1. cubic YAg (110)/cubic HfPdSn (110) stack: r²SCAN+rVV10 with HSE06 band edges (remark: this method failed a lab check: a barrier's change between two metals on one substrate) electron Schottky barrier 0.273 eV, hole Schottky barrier 0.307 eV
2. cubic PrCd (110)/cubic SiC2N4 (110) stack, fit 2: r²SCAN+rVV10 with HSE06 band edges (remark: this method failed a lab check: a barrier's change between two metals on one substrate; 4f levels left out) electron Schottky barrier 2.34 eV, hole Schottky barrier 3.23 eV
3. monoclinic As2Se3 (010) on monoclinic Li3TaO4 (001): r²SCAN+rVV10 with HSE06 band edges band offset VBM(As2Se3) − VBM(Li3TaO4) 1.91 eV, band offset CBM(As2Se3) − CBM(Li3TaO4) -2.28 eV
4. tetragonal Mo5Si3 (101) with a tetragonal Ta5Si3 (101) overlayer: r²SCAN+rVV10 work of separation 5.93 J m⁻², shortest distance across the interface 2.50 Å, Φ(Ta5Si3) − Φ(Mo5Si3) -0.536 eV
5. interface between NiTa and a-ZrO2: r2SCAN (remark: a learned potential made the glass) separated-electrode WF 4.17 eV, unrelaxed work of separation 3.29 J m⁻²
6. cubic Nb (110) with a cubic Ag (110) overlayer: r²SCAN+rVV10 work of separation 2.87 J m⁻², shortest distance across the interface 2.73 Å, Φ(Ag) − Φ(Nb) -0.494 eV
7. cubic Co2MnSi (110) with a tetragonal NbPd3 (001) overlayer: r²SCAN+rVV10 work of separation 4.61 J m⁻², shortest distance across the interface 2.28 Å, Φ(NbPd3) − Φ(Co2MnSi) 0.0444 eV
8. tetragonal Ta2Si (112) with a cubic Li (111) overlayer: r²SCAN+rVV10 work of separation 2.27 J m⁻², shortest distance across the interface 2.49 Å, Φ(Li) − Φ(Ta2Si) -1.23 eV
9. orthorhombic Ta3N5 (110) with a trigonal Rb2PtC2 (10-10) overlayer: r²SCAN+rVV10 work of separation 0.700 J m⁻², shortest distance across the interface 2.81 Å, interface dipole (ID) -2.89 eV
10. R-3m RbLaS2(10-11) on Fd-3m Si(100), fit 3: r²SCAN+rVV10 with HSE06 band edges band offset VBM(RbLaS2) − VBM(Si) -1.74 eV, band offset CBM(RbLaS2) − CBM(Si) 0.572 eV
11. Fm-3m ErSb(100) on I-42m Zr3GeO8(001): r²SCAN+rVV10 shortest distance across the interface 2.03 Å, interface dipole (ID) -0.177 eV
12. tetragonal LaCuOS (102) with a cubic Al (110) overlayer, fit 3: r²SCAN+rVV10 (remark: this method failed a lab check: work of separation) work of separation 1.57 J m⁻²